compound, case, functional, remark, result
gaseous Ir(C2H5)CpI, -, ωB97X-D3(BJ), -, μ_tot 5.85 D
gaseous Se2Cl2, "from the crystal with space group P21/c, 4 formula units per primitive cell", rev-vdW-DF2, "the crystal's bond lengths may be wrong, to judge by measurements", total dipole moment μ_tot 1.84 D; harmonic wavenumber of the lowest-frequency vibrational mode 72 1/cm; mean r(Se–Cl) 2.237 Å; mean Se-Se bond length 2.238 Å
gaseous W(NH2)4Br, -, ωB97X-D3(BJ), -, μ_tot 5.29 D
gaseous Zr(C16H25NSi)(NMe2)2 (C16H25NSi has SMILES CC(C)(C)[N-][Si](C)(C)[c-]1cc2c(c1)C1CCC2C1), "from the crystal with space group Pbca, 8 formula units per primitive cell, an ordered model of a disordered crystal", rev-vdW-DF2, -, total dipole moment μ_tot 1.43 D; mean r(Zr–N) 2.089 Å; mean r(Zr–C) 2.547 Å
gaseous AsMe2(OtBu), name: (tert-butoxy)dimethylarsine, ωB97M-V without VV10//ωB97X-D3(BJ), -, μ_tot 0.55 D
gaseous Ni(Me-amd)(NH2NH), "Me-amd: N,N'-dimethylacetamidinate", ωB97X-D3(BJ), -, μ_tot 1.94 D
gaseous V(NtBu)Br3, name: tribromo(tert-butylimido)vanadium, ωB97M-V without VV10//ωB97X-D3(BJ), -, μ_tot 4.25 D
"gaseous InC9H23N2O, the monomer of In2(C7H17N2O)2(Me)4 (C7H17N2O has SMILES CN(C)CC([O-])CN(C)C)", "from the crystal with space group P-1, 1 formula unit per primitive cell, an ordered model of a disordered crystal", rev-vdW-DF2, -, total dipole moment μ_tot 3.94 D
gaseous Ga(NH2)F2, -, ωB97X-D3(BJ), -, μ_tot 3.28 D
lanthanum–lead neutral-atom pair in isolation, "lowest electronic state found, positive if the Pb end is positive", scalar-relativistic r2SCAN, -, permanent dipole moment (PDM) at R = 0.9 Å 0.44 D; permanent dipole moment (PDM) at R = 1 Å -1.50 D; permanent dipole moment (PDM) at R = 1.1 Å -2.43 D; permanent dipole moment (PDM) at R = 1.2 Å -3.90 D; permanent dipole moment (PDM) at R = 1.3 Å -5.29 D; permanent dipole moment (PDM) at R = 1.4 Å -6.06 D
gaseous Ta(OH)4Cl, -, ωB97X-D3(BJ), -, μ_tot 1.00 D
gaseous Sn(N(CH3)2)3Cl, -, ωB97X-D3(BJ), -, μ_tot 1.66 D
gaseous Ni(vtms)(CO)3, name: tricarbonyl(vinyltrimethylsilane)nickel, ωB97M-V without VV10//ωB97X-D3(BJ), -, μ_tot 1.69 D
gaseous Os3(CO)9Se2, "from the crystal with space group P-1, 2 formula units per primitive cell", rev-vdW-DF2, -, total dipole moment μ_tot 0.82 D; harmonic wavenumber of the lowest-frequency vibrational mode 16 1/cm; mean r(Os–C) 1.911 Å; mean r(Os–Se) 2.556 Å; average bridged Os–Os distance 2.862 Å
gaseous Sc(CH3NC(CH3)NCH2)(Me-amd)2, "Me-amd: N,N'-dimethylacetamidinate", ωB97X-D3(BJ), -, μ_tot 0.23 D
gaseous SbCl3(thf), name: trichloro(tetrahydrofuran)antimony, ωB97M-V without VV10//ωB97X-D3(BJ), -, μ_tot 5.25 D
gaseous Co(N(CH3)2)Cl, -, ωB97X-D3(BJ), -, μ_tot 4.46 D
"gaseous Ho2C30H54O12, the dimer of Ho(O2CtBu)3", "from the crystal with space group P63/m, an ordered model of a disordered crystal", rev-vdW-DF2, -, total dipole moment μ_tot 2.98 D; harmonic wavenumber of the lowest-frequency vibrational mode 9 1/cm
gaseous MoO(HCOO)(OH)Br2, -, ωB97X-D3(BJ), -, μ_tot 1.93 D
gaseous Ti(NH2)2Cl2, -, ωB97X-D3(BJ), -, μ_tot 3.65 D
gaseous MoCp2Cl, -, ωB97X-D3(BJ), -, μ_tot 4.37 D
gaseous MoSF4, "from the crystal with space group Pca21, 24 formula units per primitive cell", rev-vdW-DF2, -, total dipole moment μ_tot 1.55 D
gaseous WO(NH2)3F, -, ωB97X-D3(BJ), -, μ_tot 0.17 D
gaseous Cu(acac)(PMe3), name: (acetylacetonato)(trimethylphosphine)copper, ωB97M-V without VV10//ωB97X-D3(BJ), -, μ_tot 3.75 D
gaseous RhBrCl2, -, ωB97X-D3(BJ), a ground state's spin is unsure, μ_tot 2.35 D
gaseous Ru(Me-amd)2(SiH3)2(CO), "Me-amd: N,N'-dimethylacetamidinate", ωB97X-D3(BJ), "a species has a lower, rearranged form", μ_tot 6.85 D
gaseous In(CH3)2(NH2), -, ωB97X-D3(BJ), -, μ_tot 0.37 D
gaseous Ru(C9H15N2Si)2(cod) (C9H15N2Si has SMILES Cc1cc[n-]c(=N[Si](C)(C)C)c1), "from the crystal with space group C2/c, 4 formula units per primitive cell", rev-vdW-DF2, -, total dipole moment μ_tot 1.31 D; mean r(Ru–N) 2.120 Å; mean r(Ru–C) 2.173 Å
gaseous Hf2(acac)2(OiPr)6, "from the crystal with space group P-1, 1 formula unit per primitive cell, hypothetical packing copied from the Zr analogue", rev-vdW-DF2, -, total dipole moment μ_tot 0.00 D; harmonic wavenumber of the lowest-frequency vibrational mode 15 1/cm; mean r(Hf–O) 2.083 Å; average bridged Hf–Hf distance 3.441 Å
gaseous Rh((CH3)3CNH)(PF3)2, -, ωB97X-D3(BJ), -, μ_tot 2.09 D
gaseous ScH(Me-amd)Cp, "Me-amd: N,N'-dimethylacetamidinate", ωB97X-D3(BJ), -, μ_tot 4.74 D
gaseous Rh(OH)Cl2, -, ωB97X-D3(BJ), a ground state's spin is unsure, μ_tot 1.83 D